With DFT (PBEsol), we obtain for the (0001) facet of Co3Si (P63/mmc, #194) (5.9 Å slab) a surface energy of 2.5 J/m2.
With PET-OMAD-S (machine-learned potential), we obtain for the (11-20) facet of ZrWC2 (P-6m2, #187) (6.1 Å slab) a surface energy of 2.7 J/m2.
With SevenNet-l3i5 (machine-learned potential), we obtain for the (11-20) facet of η-Hf3N2 (6.4 Å slab) a surface energy of 1.6 J/m2.
With SevenNet-l3i5 (machine-learned potential), we obtain for the (001) facet of KF (Fm-3m, #225) (16.0 Å slab) a surface energy of 0.2 J/m2.
With DFT (PBEsol), we obtain for the (11-20) surface of InGa2PAs2 (P3m1) (8.1 Å film) a surface energy of 0.6 J/m2.
With PET-OMat-S (machine-learned potential), we obtain for the (10-11) facet of hcp Rh (P63/mmc, #194) (6.2 Å slab) a surface energy of 2.1 J/m2.
Calculations on the (11-20) surface of HfZrC2 (R-3m) (9.9 Å film) with PET-OMat-S (machine-learned potential) yield a surface energy of 3.1 J/m2.
Calculations on the (001) facet of cubic SrSi2 (4.9 Å slab) with DFT (PBEsol) (remark: doubtful: it includes the strain energy of another functional's geometry) yield a surface energy of 0.9 J/m2.
Calculations on the (0001) facet of hcp Cu (4.1 Å slab) with EAM (force field) yield a surface energy of 1.2 J/m2. Experimentally, Cu (Fm-3m) has a mean surface energy of 1.67 J/m² (near melting point).
Calculations on the (010) facet of Ta2W3Mo (Cmm2, #35) (9.1 Å slab) with EAM (force field) yield a surface energy of 2.3 J/m2.
Calculations on the (110) surface of Ta2O5 (Cmmm) (3.7 Å film) with DFT (PBEsol) yield a surface energy of 0.6 J/m2.
Calculations on the (11-20) facet of MgInAlO4 (R3m, #160) (8.3 Å slab) with SevenNet-l3i5 (machine-learned potential) yield a surface energy of 1.1 J/m2.